{"compound": "PmAcS3", "space_group": "Pnma", "method": "r2SCAN+rVV10 shifted to the HSE06 gap", "long-wavelength refractive index": 2.52, "high-frequency dielectric constant ε∞": 6.36, "optical constant n at 589 nm": 2.69, "birefringence Δn at long wavelengths": 0.034, "refractive-index anisotropy at 589 nm": 0.047, "direct-transition absorption onset at α = 1 × 10⁴ cm⁻¹ [eV]": 2.67}
{"compound": "RbZnSbBr6", "space_group": "P312", "method": "DFT-HSE06", "calculated direct gap Eg^dir [eV]": 3.72, "calculated band gap with SOC [eV]": 3.39, "calculated SOC-corrected minimum direct gap [eV]": 3.39}
{"compound": "Hf3NiC", "space_group": "Cmcm", "method": "DFT-r2SCAN", "bandwidth of hyperbolic dispersion [eV]": 0.00, "avg. Im ε_inter for λ from 800 to 2500 nm": 37}
{"compound": "Os2Ge3", "space_group": "Pbcn", "method": "DFT-r2SCAN", "first-neighbor distance r(Os–Ge) [Å]": 2.42}
{"compound": "La2Pd4Sn3", "space_group": "Cmce", "method": "DFT-r2SCAN", "number of electrons in occupied 5s states per Sn atom": 1.4, "centroid of the occupied Sn 5s PDOS (EF = 0) [eV]": -7.70, "number of electrons in occupied 5p states per Sn atom": 2.7, "centroid of the occupied Sn 5p PDOS (EF = 0) [eV]": -2.99}
{"compound": "RuCuAl2", "space_group": "P4/mmm, tetragonal", "method": "DFT-r2SCAN", "unscreened Drude plasma energy [eV]": 5.71, "smallest eigenvalue of the unscreened plasma frequency tensor [eV]": 5.02, "lowest plasmon frequency [eV]": 20.12, "plasmonic FOM (−Re ε/Im ε) at 633 nm": 0.24, "fraction of incident sunlight absorbed by an opaque specimen [%]": 44, "visible light transmittance of a 10 nm film [%]": 33}
{"compound": "CsGdZnPo3", "space_group": "Cmcm, orthorhombic", "method": "r2SCAN+rVV10", "mean net atomic charge of Cs from Bader analysis [e]": 0.76, "mean net atomic charge of Gd from Bader analysis [e]": 1.69, "mean net atomic charge of Zn from Bader analysis [e]": 0.41, "mean net atomic charge of Po from Bader analysis [e]": -0.96}
{"compound": "C6H8N2", "space_group": "P2_1/c, monoclinic", "method": "r2SCAN+rVV10 shifted to the HSE06 gap", "long-wavelength refractive index": 1.72, "high-frequency dielectric constant ε∞": 2.97, "optical constant n at 589 nm": 1.76, "birefringence Δn at long wavelengths": 0.113, "refractive-index anisotropy at 589 nm": 0.126, "Abbe number": 28}
{"compound": "Sr2PtGe", "space_group": "P21/m", "method": "DFT-r2SCAN", "400–700 nm absorption cross section per volume of a sphere in water in the small-particle limit [μm²/μm³]": 20, "700–1350 nm absorption cross section per volume of a sphere in water in the small-particle limit [μm²/μm³]": 5.8}
{"compound": "C9H16BNS", "space_group": "Cc, monoclinic", "method": "DFT-HSE06", "calculated band gap [eV]": 4.26}
{"compound": "HfVB3", "space_group": "Cmcm, orthorhombic", "method": "DFT-r2SCAN", "400–700 nm absorption cross section per volume of a sphere in water in the small-particle limit [μm²/μm³]": 13, "700–1350 nm absorption cross section per volume of a sphere in water in the small-particle limit [μm²/μm³]": 4.8}
{"compound": "FeMoO4", "space_group": "C2", "method": "r2SCAN+U", "calculated direct gap Eg^dir [eV]": 1.13}
{"compound": "La10As3Se7", "space_group": "C2/m, monoclinic", "method": "r2SCAN+rVV10", "maximum ρλ over the transport axes [×10⁻¹⁶ Ω m²]": 19.6}
{"compound": "Sn2Se2S", "space_group": "Immm, orthorhombic", "method": "r2SCAN+rVV10", "elastic stiffness C44 [GPa]": 9.9, "elastic stiffness C55 [GPa]": 19.8, "elastic stiffness C66 [GPa]": 20.8}
{"compound": "CsBa2SnS4Cl", "space_group": "P2_1/c, monoclinic", "method": "r2SCAN+rVV10", "heat of formation [eV/atom]": -1.87}
{"compound": "C24H20Cl2O2", "space_group": "P-1, triclinic", "method": "r2SCAN+rVV10", "principal component of the electric field gradient at the oxygen site [×10²¹ V/m²]": -18.2, "quadrupole asymmetry parameter for oxygen": 0.30, "O NQCC (absolute value) [MHz]": 11.2, "highest O NQR frequency [MHz]": 3.31, "principal component of the electric field gradient at the chlorine site [×10²¹ V/m²]": 34.7, "quadrupole asymmetry parameter for chlorine": 0.15}
{"compound": "MgCoB", "space_group": "P4/nmm", "method": "DFT-r2SCAN", "average QTAIM atomic volume of Mg [Å³]": 6.1, "average QTAIM atomic volume of Co [Å³]": 11.9, "average QTAIM atomic volume of B [Å³]": 16.6}
{"compound": "Ti3SnB", "space_group": "P6_3/mmc, hexagonal", "method": "DFT-r2SCAN", "modulus of rigidity (G) [GPa]": 89.1, "Young's modulus of elasticity [GPa]": 217, "negative ratio of transverse to axial strain": 0.22, "mass per unit volume [g/cm3]": 5.83, "bulk modulus B [GPa]": 128, "elastic anisotropy (universal index)": 0.02}
{"compound": "C19H13N3", "space_group": "P-1, triclinic", "method": "r2SCAN+rVV10", "me* (2° from [1−10]) [m_0]": 9.7, "me* (14° from [110]) [m_0]": 38}
{"compound": "NiTi6N4", "space_group": "Cmcm, orthorhombic", "method": "DFT-r2SCAN", "Ni 3d projected DOS at the Fermi level (states/eV per Ni atom)": 0.57, "Ti 3d projected DOS at the Fermi level (states/eV per Ti atom)": 0.66, "N 2p projected DOS at the Fermi level (states/eV per N atom)": 0.070}
{"compound": "La2Au4Zn3Sn", "space_group": "P-4m2, tetragonal", "method": "DFT-r2SCAN", "wavelength at the reflectance minimum [nm]": 740, "reflectance at the dip [%]": 62}
{"compound": "CuGaGe13Si17", "space_group": "Pm, monoclinic", "method": "DFT-r2SCAN", "first-neighbor distance r(Cu–Si) [Å]": 2.29, "nearest-neighbour Si–Si distance [Å]": 2.35, "first-neighbor distance r(Ge–Si) [Å]": 2.38, "first-neighbor distance r(Cu–Ga) [Å]": 2.43}
{"compound": "Ba6AgIn2N", "space_group": "P2_1/c, monoclinic", "method": "DFT-r2SCAN", "magnetisation μ0M [T]": 0.057, "Fermi-level spin polarization [%]": -95}
{"compound": "BaMnCm2S5", "space_group": "I4/mcm, tetragonal", "method": "r2SCAN shifted to the HSE06 gap", "ordinary-ray index of refraction at a wavelength of 589 nm": 2.86, "n (E ∥ c, λ = 589 nm)": 2.89}